Computed values

At the r2SCAN+rVV10 level, free-standing α-Al2O3 in the corundum structure (R-3c, (11-20) slab, thickness = 6 cation layers) (indexed on a 4.8 × 4.8 × 13.0 Å cell, with 2 H2O taken up on each face per 36 Å² cell) (remark: not checked against measurements; sensitive to the arrangement of H) shows a magnitude of the difference between its faces' vacuum levels of 0.00 eV and a change in ionisation energy from the bare film (from the bulk band edge, mean of both faces) of -2.33 eV.

According to transition-state theory on r2SCAN+rVV10 with RPBE's prefactor, the Mo monomer on Co(0001) with a quarter of the first-layer atoms replaced by Au (remark: not checked against measurements; functionals disagree on its spin; the added element's arrangement is assumed) has a rate per path of hopping in the easiest direction (25 °C) of 290 s⁻¹, a rate per path of hopping in the easiest direction (100 °C) of 33000 s⁻¹, a rate per path of hopping in the easiest direction (250 °C) of 7.5e+06 s⁻¹ and a rate per path of hopping in the easiest direction (400 °C) of 1.5e+08 s⁻¹.